Simulation summary

[r2SCAN meta-GGA] omega-tungsten diboride, Ga atom occupying a B lattice site (site 1 of 3), 12.5% Ga substitution: N(E) within ~0.4 eV of E_F = 0.361 states/eV per atom
[AM05] Rh3InPbS2 (R-3m), neutral Rh-on-S antisite, 28-atom cell: N(E) within ~0.4 eV of E_F = 0.449 states/eV per atom
[PBEsol+D3(BJ)] AuAlS2 (P42/m, No. 84): electron effective mass m* = 0.58 m_0
[DFT (PBEsol)] Sc4Au2AgGa (R-3m, No. 166): bulk modulus B = 104 GPa
[DFT (PBEsol)] HgZnS2 (Cm, No. 8), (010) surface plane, 3.9 Å thick film: surface energy γ = 0.28 J/m2
[DFT (PBEsol)] Nb4B2SnS (Amm2, No. 38): atomic volume = 14.9 Å3/atom
[PBEsol+D3(BJ)] SrMg6Zn4 (P-6m2): N(E) within ~0.4 eV of E_F = 0.381 states/eV per atom
[r2SCAN meta-GGA] MgLa2Zn4In3 (C222, No. 21), Pb atom occupying an In lattice site (4-fold site), 1 in every 9 substituted: cell length a = 6.363 angstrom, b-axis length = 6.367 angstrom, c lattice constant = 11.31 angstrom, doped-site bond distance d_avg, averaged over the 4 nearest neighbours = 2.810 angstrom, ΔV_atom/V_atom = 0.505 %
[PET-OMat-S (machine-learned potential)] LaRh2GaGe (I4mm), neutral Ge-on-Rh antisite, 25-atom cell, from the pure elements: defect formation energy = 1.59 eV
[r2SCAN meta-GGA] Ti3Fe2Pd, (110)-oriented film, approximately 8 Å thick, indexed in the ordered unit cell, with Ru on the outermost Fe sites: workfunction = 4.52 eV
[rVV10] CuAuF5 (C2/c), Li substituting for Cu, 1 in 4: cell length a = 7.027 angstrom, b-axis length = 8.028 angstrom, c lattice constant = 6.874 angstrom, doped-site bond distance d_avg, averaged over the 4 nearest neighbours = 1.981 angstrom, ΔV_atom/V_atom = -0.578 %
[DFT (PBEsol)] Eu2ZnIn3 (Cm, No. 8): atomic volume = 25.3 Å3/atom
[r2SCAN meta-GGA] WIr3Co2 (C2/m, No. 12), (110) surface plane, 7.6 Å thick film: N(E) within ~0.2 eV of E_F = 0.970 states/eV per atom, spin polarisation near the Fermi level = -23.21 %, largest local spin magnetic moment μ_spin = 2.164 μ_B
[r2SCAN meta-GGA] α′-Ag3In, Lu atom occupying an Ag lattice site, 1 in every 24 substituted: cell length a = 4.213 angstrom, doped-site bond distance d_avg, averaged over the 12 nearest neighbours = 3.039 angstrom, ΔV_atom/V_atom = 1.995 %
[WC] LaCo2Zn5, (010)-oriented film, approximately 7 Å thick, indexed in the unit cell of the ordered structure: calculated bandgap energy = 0.00 eV
[HSE06 hybrid DFT] BeCd2SeTe2 (I-4m2, No. 119), (100) surface plane, 4.2 Å thick film: calculated bandgap energy = 2.49 eV
[r2SCAN meta-GGA] Y3Co2Zn (P4/mmm, No. 123), (110) surface plane, 7.1 Å thick film: magnetic moment = 0.25 μ_B/atom
[r2SCAN meta-GGA] CaMg3C6 (Pm, No. 6): transverse sound velocity v_t of the polycrystalline aggregate = 3.824 km/s, elastic-constant Debye temperature T_D = 534.6 K
[MACE-MPA-0 (machine-learned potential)] PdCu19 (P4/mmm, No. 123): C44 = 79.81 GPa, isotropic Poisson ratio (VRH) = 0.340
[r2SCAN meta-GGA] Y4ScS5 (I4/mmm): N(E) within ~0.4 eV of E_F = 0.471 states/eV per atom
[DFT (PBEsol)] Cs2NbBr2I4 (I4/mmm), Fe substituting for Nb, 1 in 4: substitution energy E_sub = 1.45 eV
[DFT (PBEsol)] MgHg4SeTe4 (Imm2, No. 44), (100) surface plane, 6.8 Å thick film: calculated minimum direct band gap = 0.810 eV
[r2SCAN meta-GGA] Li2ClBr (I-42d, No. 122): cell length a = 5.635 angstrom, c lattice constant = 11.29 angstrom
[PET-OMat-S (machine-learned potential)] W3RuIr2 (P4/mmm, No. 123): atomic volume = 15.1 Å3/atom